DFT results

barium nickel copper arsenide Ba₂NiCuAs₂ [P6̄m2, no. 187] by r2SCAN meta-GGA => spin polarisation of current -2 %